Simulation summary

DFT (r2SCAN) gives SrSbS$_3$ (#62) (remark: metallic, and in good metals electrons carry most of the heat) a Pugh ratio (K/G) of 1.95, a longitudinal elastic wave velocity (v$_l$) of 4.76 km/s, a v$_t$ of 2.63 km/s, an average speed of sound of 2.93 km/s, a θ$_{Debye}$ of 305 K and a theoretical minimum κ$_L$ of 0.68 W/(m·K).
r2SCAN+U gives MgNiP2O7 (P-1) a Pugh ratio (K/G) of 1.49, a longitudinal elastic wave velocity (v$_l$) of 5.91 km/s, a v$_t$ of 3.51 km/s, an average speed of sound of 3.89 km/s, a θ$_{Debye}$ of 522 K and a theoretical minimum κ$_L$ of 1.5 W/(m·K).